HSE06 at r2SCAN's lattice run on β-gallium oxide, O self-interstitial complexed with an O self-interstitial (O(i)–O(i)), charge 0, at a 3-fold site of O, C1 but nearly Cs symmetry, local vibrational mode: the highest of 2, mainly a stretch of O-O (remark: its lab check passed, but had no case like this) finished: harmonic vibrational frequency (80-site supercell, single k-point) = 1077 cm-1
r2SCAN on HSE06 geometries run on 3C-silicon carbide, substitutional Au impurity at the Si site (AuSi), 3C polytype, charge -2, spin 1/2, about Cs symmetry, nucleus: C with 3 Si at 1.80 to 1.83 Å and 1 Au at 2.14 Å, 3.47 Å from the atom with the most spin, mean of 2 alike finished: ∫(ρ↑ − ρ↓) dV over the atom's Voronoi cell = 0.090 electrons
r²SCAN run on zinc telluride (ZnTe), substitutional N impurity at the Te site complexed with interstitial H (N(Te)–H(i)), ground-state structure at each charge state q (remark: not checked against measurements) finished: relaxation volume ΔV_rel of the 0 charge state = -22.2 Å^3, biaxial strain coefficient of the formation energy, (001) plane, tensile strain positive, charge state q = 0 = 63 meV/%, strain sensitivity of the defect formation energy under [110] uniaxial tensile stress, signed minimum over orientations (q = 0) = 8 meV/%, highest slope of formation energy vs. tensile strain among defect orientations, uniaxial stress along [110], charge 0 = 55 meV/%
HSE06//r2SCAN+rVV10 run on isolated Ni atom adsorbed on the basal plane of single-layer 1T-ZrS2 (remark: the same calculation in r2SCAN+rVV10 missed its lab check on barriers) finished: hopping barrier along the easiest diffusion direction = 0.968 eV
rev-vdW-DF2//r2SCAN+rVV10 run on Cl/GaN(10-10) with 4.1 Cl atoms nm⁻² adsorbed on the originally clean surface, lateral cell area of 0.99 nm² finished: vacuum level shift relative to the unmodified surface, referenced to the electrostatic potential deep in the slab = 0.83 eV
rev-vdW-DF2 run on S adatoms on the stepped Rh(211) surface, sulfur coverage of 1.4 nm⁻², most stable position finished: lowest of the three S normal-mode frequencies in a rigid host = 182 cm-1, ν_mid(S) (middle of 3 modes, fixed host) = 218 cm-1, S vib. freq. (fixed host, max. of 3 modes) = 275 cm-1
r²SCAN run on interfacial diffusion of Ga at the Rh(111)/α-quartz SiO2(0001) coincidence interface with O termination, 13:4 heterointerface supercell, azimuthal angle 13.9°, misfit strain of -1.5% and -1.5% accommodated in SiO2 (remark: this method missed its lab check; an idealized interface) finished: segregation energy referenced to the solute's lowest-energy site in bulk Rh (negative values favor segregation) = -0.67 eV
r2SCAN ΔSCF on r2SCAN+rVV10 geometries run on hydroxylated α-cristobalite SiO2(101) (single silanols, 4.9 OH/nm²), C atom (in C4H12NO3Si; bonded to 3 H and C; C-C 1.52 Å) of the adsorbed product of the step O-SiH2(NEt2)* + O3 → O-SiH2(NEtCHMe-OOOH)* (earlier: SiH2(NEt2)2 binds at O-H and loses NEt2 as HNEt2), adsorption density 0.61 nm⁻² (remark: not checked against measurements; the product may have lower forms) finished: C 1s chemical shift with respect to C bonded to 3 H and C in BDEAS vapor = -0.12 eV, initial-state part of the C 1s shift (relative to C bonded to 3 H and C in gaseous SiH2(NEt2)2) = 0.48 eV, final-state (screening) part of the C 1s shift (relative to C bonded to 3 H and C in gaseous SiH2(NEt2)2) = -0.60 eV
r2SCAN+rVV10 run on initially bare InP(110), after adsorbing 2.0 O per nm², reaction 1/2 O2(g) → O(surface), 1.47 nm² cell (remark: this method missed its lab check on metals; a rebuilt layer, which a real surface needn't reach) finished: coverage-averaged reaction energy, 0 → this coverage = -2.87 eV, average reaction energy from 0.7 per nm² to this coverage = -3.45 eV
RPBE run on Au-doped Σ7 (321)[-111] symmetric tilt grain boundary in bcc Mo, area per solute atom of 0.93 nm² (remark: the same calculation in r2SCAN missed its lab check) finished: lowest segregation energy, referenced to a substitutional site in bulk Mo (negative values favour segregation) = -0.94 eV
harmonic transition-state theory on r2SCAN+rVV10//rev-vdW-DF2 run on the reaction SiIOCH3* → CH3O* + SiI* on Si-terminated ZrSi2(021) (axes c < a < b) (remark: the same calculation in rev-vdW-DF2 missed its lab check on barriers) finished: log10(k_f/s⁻¹) at 200 °C = 4.1, log10(k_f/s⁻¹) at 300 °C = 5.5, log10(k_f/s⁻¹) at 400 °C = 6.4, log10 of the reverse reaction rate per site in s⁻¹ at unit coverages and 300 °C = -1.2
rev-vdW-DF2 run on reaction Ni(PF3)4* → Ni(PF3)3* + PF3* on Al/Ni-terminated NiAl(110) precovered with 11.0 H per nm², simulation cell of 1.64 nm² in the surface plane (remark: this method missed its lab check on clean surfaces' barriers) finished: E_a from the adsorbed reactant = 1.30 eV, apparent activation barrier, referenced to the gas-phase reactant = 0.78 eV, coverage-induced shift of the transition-state energy from its clean-surface value, both relative to the gas phase = -0.07 eV
RPBE on r2SCAN geometries run on MoS2 (monolayer), one impact of a neutral 75 eV Ar atom, θ = 0°, impact point 0.1 Å from the topmost atom, S, trajectory 0.10 Å from top-level S and 1.73 Å from Mo lying 1.6 Å beneath the top, T = 0 K, at the instant of maximum force on the projectile (remark: not checked against measurements; one trajectory, not a mean) finished: potential energy V (zero for the slab at rest with the projectile far away) = 34.96 eV
HSE06 on r2SCAN geometries run on indium gallium oxide (amorphous, 3 In per 1 Ga), O atom (bonded to 4 In; 2.94 Å from the defect) at an O vacancy (charge 0; the missing O was bonded to 4 In; nearest metals In at 1.7 Å, In at 2.2 Å, In at 2.4 Å, In at 2.8 Å and In at 3.3 Å) (remark: such values missed their lab check; a learned potential made the glass; it may ionize in a larger cell) finished: ¹⁷O NMR quadrupolar coupling parameter C_Q = 2.25 MHz
ωB97X-D3(BJ) run on gaseous MoCl5(py), name: pentachloro(pyridine)molybdenum finished: Mo partial atomic charge (Hirshfeld) = 0.65 e, algebraically smallest Hirshfeld charge of an individual chlorine atom = -0.22 e, most positive Hirshfeld charge on a single Cl atom = -0.14 e, Hirshfeld charge of the py ligand = 0.22 e, Hirshfeld spin density on Mo = 0.79, minimum Hirshfeld spin population on any Cl atom = -0.01
detailed balance with unit sticking on r2SCAN+rVV10//rev-vdW-DF2 run on MeCpH adsorbed on Hf/N-terminated HfN(100), MeCpH: 1-methylcyclopentadiene (remark: the same calculation in rev-vdW-DF2 missed its lab check on binding energies) finished: log10 of the desorption rate constant in s⁻¹ at 200 °C = -4.9, log10 of the desorption rate constant in s⁻¹ at 300 °C = -0.8, log10 of the desorption rate constant in s⁻¹ at 400 °C = 2.0
optB86b-vdW on r2SCAN geometries run on Ti2AlN (P63/mmc), Na migration by the vacancy mechanism, on Al's site, paired with a vacancy of Al (remark: the same calculation in r2SCAN missed its lab check) finished: Q at fixed vacancy concentration = 0.75 eV
HISS run on diamond (carbon), W on a lattice site (WC), M_tot = 0 μ_B at q = +2, M_tot = 1 μ_B at q = +1 (remark: such values missed their lab check) finished: vertical transition energy for radiative electron capture, initial charge state +2 = 4.49 eV, vertical optical ionization energy, hole to the valence band, initial charge state +2 = 1.53 eV
PBEsol + non-self-consistent spin-orbit coupling on rescaled r2SCAN geometries run on HfSi2 (Cmcm), free-standing 0.97 nm thick (010) film, 6 atomic layers, both faces Si-terminated and cut 2.10 Å above the next Hf layer, 300 K, current along [001] (remark: not checked against measurements) finished: Sharvin conductance per unit width = 9.22 G₀/nm, Sharvin conductance per unit cross section G_Sh/A = 0.739 ×10¹⁵ S/m², ballistic conductance per unit area normalised by its bulk value = 1.78, conductivity relative to bulk at the same constant relaxation time = 1.28
r2SCAN+rVV10 run on Ir adatom on free-standing h-BN monolayer containing a four-atom nanopore (one N and its three nearest neighbours) with one H attached to each of its 6 rim atoms (remark: not checked against measurements) finished: energy barrier for passing through the monolayer from the landing site = 0.45 eV
r2SCAN+rVV10 run on a shorted capacitor of polar (Pca21) Hf0.5Zr0.5O2 (111) between Ru(0001) electrodes, 6 cation planes thick, ordered alloy, hcp Ru strained to fit the film, abrupt single-domain model, polarization counted from cubic fluorite, with Zn in place of all the outermost cations and 1 O removed for each outermost cation at its top interface, polarized away from the top interface, planes counted from the interface that the polarization points away from (remark: not checked against measurements) finished: out-of-plane polar cation–anion displacement in cation layer 2 = 0.12 Å, out-of-plane polar cation–anion displacement in cation layer 3 = 0.13 Å, out-of-plane polar cation–anion displacement in cation layer 4 = 0.13 Å, out-of-plane polar cation–anion displacement in cation layer 5 = 0.13 Å, out-of-plane polar cation–anion displacement in cation layer 6 = 0.17 Å
r2SCAN + defect scattering theory run on cubic cobalt disilicide (CoSi2) (Fm-3m), one excess Cl atom, on a Co site, having kicked out the Co atom (remark: not checked against measurements; less reliable, as a host atom has left its site; probably only metastable against splitting into two defects) finished: residual resistivity per atomic percent in the dilute limit = 22.4 μΩ cm per at.%
harmonic transition-state theory on RPBE//rev-vdW-DF2 run on the reaction CH3CH2OH* → CH3CHOH* + H* on Ru(0001) precovered with 5.9 CH3 per nm², 1.02 nm² cell finished: log10 of the reverse reaction rate per site in s⁻¹ at unit coverages and 300 °C = 6.2, log₁₀ of the reaction probability per gas-surface collision at 300 °C, without blocking by the layer = -16.8
r²SCAN run on monoclinic HfO2 (P21/c), Sr on Hf's site next to Zr on Hf's site, charge -2, atom: O with 1 Zr at 1.94 Å, 1 Hf at 2.04 Å and 1 Sr at 2.29 Å, 1.9 Å from the defect finished: ground-state Bader charge of O = -1.28 e, shift in the QTAIM atomic charge of O from its value in the defect-free crystal = 0.01 e